With TASK, we obtain for Al2Mg2S2Se3 (P-3m1) (-4.5% uniaxial strain along [1-100], other dimensions held) a calculated electronic band gap of 2.29 eV.
With DFT-HSE06, we obtain for B4Ti3 (Immm) a calculated electronic band gap of 0.00 eV.
Calculations on CaCO3 (Imm2) with B3PW91 yield a calculated electronic band gap of 6.92 eV.
With DFT-HSE06, we obtain for Br2F4Rb2S (I4/mmm) a calculated electronic band gap of 1.97 eV.
With DFT-r2SCAN, we obtain for MgNiO2 (Pmmm) (-3% uniaxial strain along [001]) a calculated electronic band gap of 2.43 eV.
With DFT-r2SCAN, we obtain for CdHgSe2 (R3m) a calculated electronic band gap of 0.00 eV.
With HISS, we obtain for In2K3RbSb2 (Pm) a calculated electronic band gap of 0.69 eV.
Calculations on Ga4AlBP6 (P3m1) with DFT-HSE06 yield a calculated electronic band gap of 1.50 eV.